GeHgLi2Te4 [I-42m, tetragonal] was studied in r2SCAN, where its density ρ equals 5.31 g/cc, its decomposition energy (negative if stable) equals 6 meV atom⁻¹ and its cohesive energy per atom equals 2.59 eV per atom.